Simulation summary

Q: What does HSE06@PBE give for BaSrZr2O6 (barium strontium zirconium oxide) (space group Imm2, No. 44) (biaxially strained by -1% in the (010) plane)?
A: The theoretical lowest direct bandgap is 5.611 eV.

Q: What does revPBE give for GeSiO4 (space group P-421m, No. 113) (biaxially strained by -1.2% in the (001) plane)?
A: The theoretical lowest direct bandgap is 3.057 eV.

Task: estimate the r²SCAN+D3(BJ) result for Mo4SSe7 (space group P3m1, No. 156) (biaxially strained by +2% in the (0001) plane).
Answer: theoretical lowest direct bandgap 0.813 eV

Task: estimate the r²SCAN result for InAlN2 (indium aluminum nitride) (space group Pna21, No. 33).
Answer: theoretical lowest direct bandgap 2.070 eV
Measurements on Al0.5In0.5N (alloy, wurtzite, P63mc) find an optical gap of 2.56 eV (film, sputtered on sapphire, degenerate n-type 10^20-10^21 cm-3, Burstein-Moss shifted).